DFT results

Task: estimate the r²SCAN result for ScNiBe2 (R-3m).
Answer: density 4.21 g/cm³, energy above competing phases 37 meV/atom, cohesive energy 4.39 eV/atom and states at Fermi level 0.60 per eV per atom

Task: estimate the r²SCAN result for tetragonal Zn₄MoN₄ (P4̄2₁m, No. 113).
Answer: density 6.15 g/cm³, energy above competing phases 49 meV/atom, cohesive energy 3.68 eV/atom and states at Fermi level 0.05 per eV per atom